a-InGaZnO$_4$ cooled at a rate of 3 × 10¹² K/s, In atom (with a share of the trapped electrons; neighbours O at 2.14, 2.22 and 2.39 Å; nearest metal Ga at 3.22 Å; 4.11 Å from the defect) at interstitial H (charge -1; as a hydroxyl; nearest metals Ga at 2.3 Å, Ga at 2.5 Å, In at 2.7 Å, In at 2.9 Å and Ga at 2.9 Å); LAK ΔSCF on r2SCAN geometries (remark: not checked against measurements; a learned potential made the glass; it may ionize in a larger cell; metals trap two of the electrons, and in HSE06 such forms are almost never as stable as charge +1; includes a lasting rearrangement of the glass; without the cell's charged background, about 0.2 eV higher per unit of positive charge); In 3d XPS binding energy shift vs. the mean over In atoms in the defect-free film: -0.95 eV
amorphous In-Ga-Zn oxide (In:Ga:Zn = 4:2:3), In atom (with a share of the trapped electrons; neighbours O at 2.17, 2.21 and 2.27 Å; nearest metal In at 2.89 Å; 3.73 Å from the defect) at interstitial H (charge -1; as a hydroxyl; nearest metals Zn at 2.4 Å, Zn at 2.4 Å, Ga at 2.5 Å, Zn at 2.6 Å and Ga at 2.8 Å); LAK ΔSCF on r2SCAN geometries (remark: not checked against measurements; a learned potential made the glass; it may ionize in a larger cell; metals trap two of the electrons, and in HSE06 such forms are almost never as stable as charge +1; without the cell's charged background, about 0.2 eV higher per unit of positive charge); In 3d XPS binding energy shift vs. the mean over In atoms in the defect-free film: -0.30 eV
non-crystalline In-Ga oxide of metal composition In:Ga = 1:1, In atom (with a share of the trapped electrons; neighbours O at 2.11, 2.15 and 2.20 Å; nearest metal Ga at 2.62 Å; 1.71 Å from the defect) at an O vacancy (charge 0; the missing O was bonded to 2 In and 1 Ga; nearest metals Ga at 1.5 Å, In at 1.7 Å, In at 2.7 Å, Ga at 3.1 Å and Ga at 3.2 Å); HSE06 ΔSCF on r2SCAN geometries (remark: not checked against measurements; a learned potential made the glass); In 3d XPS binding energy shift vs. the mean over In atoms in the defect-free film: -0.05 eV
amorphous 2:1:1 indium-gallium-zinc oxide, In atom (with a share of the trapped electrons; neighbours O at 2.13, 2.22, 2.26 and 2.29 Å; nearest metal In at 2.87 Å; 1.71 Å from the defect) at an O vacancy (charge 0; the missing O was bonded to 3 In; nearest metals In at 1.7 Å, In at 1.9 Å, In at 2.3 Å, In at 3.1 Å and Ga at 3.3 Å); r2SCAN ΔSCF (remark: not checked against measurements; a learned potential made the glass); In 3d XPS binding energy shift vs. the mean over In atoms in the defect-free film: -0.39 eV
amorphous 3:1:2 indium-gallium-zinc oxide, metal with a share of the trapped electrons at interstitial H (charge -1; with two electrons trapped on metals); r2SCAN ΔSCF (remark: not checked against measurements; a learned potential made the glass; without the cell's charged background, about 0.2 eV higher per unit of positive charge; most sites may ionize in a larger cell; some sites aren't minima in HSE06; some sites include a lasting rearrangement of the glass; most sites are probably less stable than at charge +1); In 3d binding energy minus its mean value in the defect-free film (averaged over 28 In sites): -0.42 eV; lowest shift in In 3d core-electron binding energy (ΔCEBE) among 28 indium sites, measured from the indium mean in the defect-free film: -1.15 eV; In 3d core-level binding energy shift relative to the In average in the defect-free film (maximum over 28 sites where the atom is In): 0.01 eV; In 3d ⟨ΔE$_b$⟩ over the 10 sites with bonds to 3 O (zero at the mean In binding energy of the film without defects): -0.46 eV; In 3d ⟨ΔE$_b$⟩ over the 12 sites with bonds to 4 O (zero at the mean In binding energy of the film without defects): -0.38 eV; In 3d ⟨ΔE$_b$⟩ over the 6 sites with bonds to 5 O (zero at the mean In binding energy of the film without defects): -0.44 eV
amorphous 1:1:2 indium-gallium-zinc oxide, In atom (neighbours O at 2.09, 2.12, 2.14 and 2.20 Å; H at 1.85 Å; nearest metal Zn at 2.97 Å; 1.85 Å from the defect) at an O vacancy holding one H (charge +1; as H on metal; the missing O was bonded to 1 In, 1 Ga and 2 Zn; nearest metals Zn at 1.6 Å, In at 2.0 Å, Ga at 2.5 Å, Zn at 3.1 Å and Zn at 3.3 Å); r2SCAN ΔSCF (remark: not checked against measurements; a learned potential made the glass; includes a lasting rearrangement of the glass; without the cell's charged background, about 0.2 eV higher per unit of positive charge); In 3d XPS binding energy shift vs. the mean over In atoms in the defect-free film: 0.04 eV
amorphous In-Ga-Zn oxide (In:Ga:Zn = 5:1:3), In atom (neighbours O at 2.11, 2.20, 2.22, 2.25 and 2.32 Å; H at 1.89 Å; nearest metal In at 3.12 Å; 1.89 Å from the defect) at an O vacancy holding two H (charge +2; as one H on metal and a hydroxyl; the missing O was bonded to 3 In and 1 Zn; nearest metals In at 2.0 Å, In at 2.5 Å, In at 2.6 Å, Zn at 2.6 Å and In at 3.6 Å); HSE06 ΔSCF on r2SCAN geometries (remark: not checked against measurements; a learned potential made the glass; without the cell's charged background, about 0.2 eV higher per unit of positive charge); In 3d XPS binding energy shift vs. the mean over In atoms in the defect-free film: -0.02 eV
cubic indium monophosphide (space group F-43m, no. 216), P interstitial, charge -1, atom: In with 4 P at 2.46 to 2.59 Å, 2.5 Å from the defect; r2SCAN ΔSCF (remark: such values missed their lab check, which had only other elements; one k-point can split like atoms by about 0.3 eV); In 3d binding energy shift with respect to the pristine bulk: -0.60 eV; initial-state In 3d binding-energy shift with respect to the pristine crystal: -0.50 eV; screening contribution to the In 3d binding-energy shift with respect to the pristine crystal: -0.10 eV
amorphous In-Ga oxide (In:Ga = 3:1), In atom (with a share of the trapped electrons; neighbours O at 2.15, 2.18, 2.21 and 2.29 Å; nearest metal In at 3.12 Å; 3.82 Å from the defect) at interstitial H (charge -1; as a hydroxyl; nearest metals In at 2.6 Å, In at 2.6 Å, In at 3.2 Å, Ga at 3.2 Å and In at 3.3 Å); HSE06 ΔSCF on r2SCAN geometries (remark: not checked against measurements; a learned potential made the glass; it may ionize in a larger cell; metals trap two of the electrons, and in HSE06 such forms are almost never as stable as charge +1; without the cell's charged background, about 0.2 eV higher per unit of positive charge); In 3d XPS binding energy shift vs. the mean over In atoms in the defect-free film: -0.32 eV
amorphous 2:1:2 indium-gallium-zinc oxide, nearest metal to an H on metal at interstitial H (charge -1); r2SCAN ΔSCF (remark: not checked against measurements; a learned potential made the glass; without the cell's charged background, about 0.2 eV higher per unit of positive charge; some sites aren't minima in HSE06; some sites include a lasting rearrangement of the glass; most sites probably have a lower form); In 3d binding energy minus its mean value in the defect-free film (averaged over 4 In sites): -0.12 eV; lowest shift in In 3d core-electron binding energy (ΔCEBE) among 4 indium sites, measured from the indium mean in the defect-free film: -0.43 eV; In 3d core-level binding energy shift relative to the In average in the defect-free film (maximum over 4 sites where the atom is In): 0.17 eV
wurtzite gallium mononitride, complex formed by an In-on-Ga substitution and a N vacancy, charge +1, atom: In with 3 N at 2.15 to 2.16 Å, part of the defect; PBEsol ΔSCF on r2SCAN geometries (remark: such values missed their lab check, which had only other elements); In 3d core-level binding energy shift relative to substitutional In on the Ga site in charge state 0: 0.51 eV
non-crystalline In-Zn oxide of metal composition In:Zn = 1:1, In atom (with a share of the trapped electrons; neighbours O at 2.05, 2.18 and 2.22 Å; nearest metal In at 2.95 Å; 3.88 Å from the defect) at interstitial H (charge -1; as a hydroxyl; nearest metals In at 2.6 Å, In at 2.6 Å, Zn at 2.7 Å, In at 2.7 Å and In at 2.9 Å); HSE06 ΔSCF on r2SCAN geometries (remark: not checked against measurements; a learned potential made the glass; it may ionize in a larger cell; metals trap two of the electrons, and in HSE06 such forms are almost never as stable as charge +1; without the cell's charged background, about 0.2 eV higher per unit of positive charge); In 3d XPS binding energy shift vs. the mean over In atoms in the defect-free film: -0.24 eV